Within PBEsol on HSE06 geometries, the V_N-Mg_Si associate in β-silicon nitride (charge -2, spin 1/2, on the N site with 3 Si at a mean 1.73 Å, about Cs symmetry, nucleus: Mg with 3 N at 1.99 to 2.00 Å, part of the defect, 2.72 Å from the atom with the most spin) (remark: the isotropic part lacks core polarization) is found to have an isotropic ²⁵Mg hyperfine coupling a of 0.19 MHz and an axial ²⁵Mg hyperfine coupling b (A∥ = a + 2b) of -1.03 MHz.